Q: What does DFT-PBE give for trigonal WMoB (#156)?
A: The electronic DOS in a window of about ±0.2 eV centered on the Fermi energy is 0.402 states/eV per atom and the average band velocity magnitude at E_F is 5.793 10⁵ m/s.

Q: What does DFT-PBEsol give for tetragonal NbP (#109) (-0.8% (001) biaxial strain)?
A: The mean atomic volume is 15 Å³/atom.

Q: What does DFT-PBE give for trigonal MgZn2O3 (#156)?
A: The mass per unit volume is 4.563 g/cc, the mean nearest-neighbour (NN) spacing is 1.995 Å, the lattice constant a is 3.271 Å, the length of lattice vector c is 7.976 Å and the average of the 4 shortest interatomic distances from the Mg site is 1.988 Å.

Task: estimate the DFT-PBEsol result for orthorhombic NaLi2O3 (#38).
Answer: mean atomic volume 10 Å³/atom

Task: estimate the revPBE+D3(BJ) result for orthorhombic Cu6AlSn (#25) (+3% [001] uniaxial strain).
Answer: calculated band-gap energy 0.0 eV

Q: What does WC give for hexagonal MgAuP (#189) (using the MgAgP cell parameters)?
A: The electronic DOS in a window of about ±0.2 eV centered on the Fermi energy is 0.160 states/eV per atom.

Q: What does DFT-PBE give for ideal β-cristobalite GeO2 (#227)?
A: The calculated band-gap energy is 2.3 eV.
Measurements on GeO2 (amorphous) find an optical gap of 5.6 eV (absorption edge, fused glass).

Q: What does MACE-MPA-0 (machine-learned potential) give for tetragonal Ba2ScTaO6 (#123)?
A: The lowest zone-center optical phonon frequency (negative if imaginary) is -106.8 cm⁻¹.

Task: estimate the DFT (LDA) result for trigonal InGaPSb (#156) (-1.2% (0001) biaxial strain).
Answer: mean atomic volume 26 Å³/atom

Task: estimate the revTPSS result for hexagonal Nb4AlC3 (#194) (pressure: 8 GPa).
Answer: mean atomic volume 12 Å³/atom

Task: estimate the PBE+D3(BJ) result for orthorhombic BaCuF4 (#36) (+3% (001) biaxial strain).
Answer: magnetic moment per atom 0.2 μB per atom

Task: estimate the PBE+U result for CuCo2O2S2 (Imma) (+1% uniaxial strain along [001]) (remark: doubtful).
Answer: electronic DOS in a window of about ±0.4 eV centered on the Fermi energy 0.379 states/eV per atom

Task: estimate the DFT-PBE result for GaB5P6 (Cm).
Answer: enthalpy of formation -0.3 eV/atom

Q: What does SevenNet-0 (machine-learned potential) give for trigonal La5YO9 (#156) (shear strain of +2.25% between the [0001] and [1-100] directions)?
A: The energy relative to the unstrained structure is 1.256 meV per atom and the shear stress is 1.111 GPa.

Task: estimate the DFT (LDA) result for cubic RuSi2 (#225).
Answer: mean atomic volume 15 Å³/atom

Task: estimate the DFT-PBEsol result for In2GaP2Bi (P3m1) (-0.5% biaxial strain in the (0001) plane).
Answer: electronic DOS in a window of about ±0.2 eV centered on the Fermi energy 0.046 states/eV per atom, energy relative to the unstrained structure 0.558 meV per atom and mean in-plane stress σ_∥ (positive = tensile) -0.610 GPa